First-principles data

rev-vdW-DF2 predicts that an ordered monolayer of the phosphonic acid C11H26NO3P (R-PO(OH)2 → RPO3H* + ½ H2, R = 11-aminoundecyl) on clean copper (111) surface (3.64 molecules per nm², 1 per cell) has a number of gauche bonds in the tails of 0 per cell, a mean number of bonds to the surface of 3 per molecule and a mean bond length from the molecule's O to the surface's Cu of 2.16 Å. rev-vdW-DF2 predicts that an ordered monolayer of the sulfonic acid C8H18O3S (R-SO3H → RSO3* + H*, R = octyl, H* on a surface anion) on pristine anatase TiO₂(101) (5.17 molecules per nm², 2 per cell) has a number of gauche bonds in the tails of 0 per cell, a mean number of bonds to the surface of 1 per molecule and a mean bond length from the molecule's O to the surface's Ti of 1.97 Å. rev-vdW-DF2 predicts that an ordered monolayer of the thiol C12H23F3S (R-SH → RS* + H*, R = 12,12,12-trifluorododecyl, H* on a surface anion) on bare (0001) surface of α-Al₂O₃ (3.41 molecules per nm², 2 per cell) has a number of gauche bonds in the tails of 0 per cell, a mean number of bonds to the surface of 1 per molecule and a mean bond length from the molecule's S to the surface's Al of 2.22 Å. rev-vdW-DF2 gives an ordered monolayer of the carboxylic acid C9H18O2 (R-COOH → RCOO* + ½ H2, R = octyl) on bare Ag(111) (4.63 molecules per nm², 1 per cell) a number of gauche bonds in the tails of 0 per cell, a mean number of bonds to the surface of 3 per molecule and a mean bond length from the molecule's O to the surface's Ag of 2.35 Å. rev-vdW-DF2 gives an ordered monolayer of the phosphonic acid C12H27O3P (R-PO(OH)2 → RPO3H* + ½ H2, R = dodecyl) on unmodified TiN (100) surface (4.48 molecules per nm², 2 per cell) a number of gauche bonds in the tails of 0 per cell, a mean number of bonds to the surface of 2 per molecule and a mean bond length from the molecule's O to the surface's Ti of 2.07 Å. rev-vdW-DF2 predicts that an ordered monolayer of the alkene C12H7F17 (Si-H* + R-CH=CH2 → Si-CH2CH2R*, R = 1H,1H,2H,2H-perfluorodecyl) on H-terminated Si(111) (one H per surface Si atom) (2.61 molecules per nm², 1 per cell) has a number of gauche bonds in the tails of 0 per cell, a mean number of bonds to the surface of 1 per molecule and a bond length from the molecule's C to the surface's Si of 1.91 Å. rev-vdW-DF2 gives an ordered monolayer of the aminosilane C22H49NSi (O-H* + R-SiMe2(NMe2) → O-SiMe2R* + HNMe2, R = octadecyl) on 4H-SiC(0001), with one OH on each top Si atom (3.05 molecules per nm², 1 per cell) (remark: on the hexagonally stacked one of this polytype's two terraces) a number of gauche bonds in the tails of 0 per cell, a mean number of bonds to the surface of 1 per molecule and a bond length from the molecule's Si to the surface's O of 1.68 Å. rev-vdW-DF2 predicts that an ordered monolayer of the phosphonic acid C11H25O3P (R-PO(OH)2 → RPO3H* + ½ H2, R = undecyl) on clean molybdenum (110) surface (3.58 molecules per nm², 1 per cell) has a number of gauche bonds in the tails of 0 per cell, a mean number of bonds to the surface of 4 per molecule and a mean bond length from the molecule's O to the surface's Mo of 2.33 Å. rev-vdW-DF2 predicts that an ordered monolayer of the thiol C11H24S (R-SH → RS* + ½ H2, R = undecyl) on clean gold (111) surface (4.58 molecules per nm², 1 per cell) (remark: without the metal adatoms that real thiolates bind; without the herringbone reconstruction) has a number of gauche bonds in the tails of 0 per cell, a mean number of bonds to the surface of 2 per molecule and a mean bond length from the molecule's S to the surface's Au of 2.49 Å. rev-vdW-DF2 gives an ordered monolayer of the amine C8H19N (R-NH2 → RNH2*, R = octyl) on bare monoclinic HfO2(-111) (2.29 molecules per nm², 1 per cell) a number of gauche bonds in the tails of 0 per cell, a mean number of bonds to the surface of 1 per molecule and a bond length from the molecule's N to the surface's Hf of 2.36 Å. rev-vdW-DF2 gives an ordered monolayer of the phosphonic acid C8H19O3P (R-PO(OH)2 → RPO3H* + ½ H2, R = octyl) on clean iridium (111) surface (5.24 molecules per nm², 1 per cell) a number of gauche bonds in the tails of 0 per cell, a mean number of bonds to the surface of 2 per molecule and a mean bond length from the molecule's O to the surface's Ir of 2.16 Å. rev-vdW-DF2 predicts that an ordered monolayer of the thiol C4H10S (R-SH → RS* + H*, R = butyl, H* on a surface anion) on unmodified Cu₂O (111) surface (4.84 molecules per nm², 3 per cell) (remark: a non-stoichiometric surface may be more stable; the molecules pull a cation off the surface, and may etch it) has a number of gauche bonds in the tails of 0 per cell, a mean number of bonds to the surface of 2 per molecule and a mean bond length from the molecule's S to the surface's Cu of 2.17 Å. rev-vdW-DF2 gives an ordered monolayer of the thiol C12H23F3S (R-SH → RS* + ½ H2, R = 12,12,12-trifluorododecyl) on clean tungsten (110) surface (3.54 molecules per nm², 1 per cell) a number of gauche bonds in the tails of 0 per cell, a mean number of bonds to the surface of 4 per molecule and a mean bond length from the molecule's S to the surface's W of 2.63 Å. rev-vdW-DF2 predicts that an ordered monolayer of the aminosilane C22H49NSi (O-H* + R-SiMe2(NMe2) → O-SiMe2R* + HNMe2, R = octadecyl) on α-quartz SiO2(0001) with 9.7 geminal silanols per nm² (1.95 molecules per nm², 2 per cell) has a number of gauche bonds in the tails of 0 per cell, a mean number of bonds to the surface of 1 per molecule and a mean bond length from the molecule's Si to the surface's O of 1.71 Å. rev-vdW-DF2 gives an ordered monolayer of the amine C4H11N (R-NH2 → RNH2*, R = butyl) on unmodified WO₃(001) in the monoclinic phase (3.69 molecules per nm², 2 per cell) a number of gauche bonds in the tails of 0 per cell, a mean number of bonds to the surface of 1 per molecule and a mean bond length from the molecule's N to the surface's W of 2.34 Å. rev-vdW-DF2 predicts that an ordered monolayer of the phosphonic acid C18H39O3P (R-PO(OH)2 → RPO3H* + H*, R = octadecyl, H* on a surface anion) on unmodified ZrO₂(1̄11) in the monoclinic phase (4.51 molecules per nm², 2 per cell) (remark: a proton has passed between the heads, so the equation gives their average form) has a number of gauche bonds in the tails of 0 per cell, a mean number of bonds to the surface of 1.5 per molecule and a mean bond length from the molecule's O to the surface's Zr of 2.18 Å. rev-vdW-DF2 gives an ordered monolayer of the thiol C4H10S (R-SH → RS* + ½ H2, R = butyl) on clean rhodium (111) surface (4.6 molecules per nm², 2 per cell) a number of gauche bonds in the tails of 0 per cell, a mean number of bonds to the surface of 2.5 per molecule and a mean bond length from the molecule's S to the surface's Rh of 2.38 Å.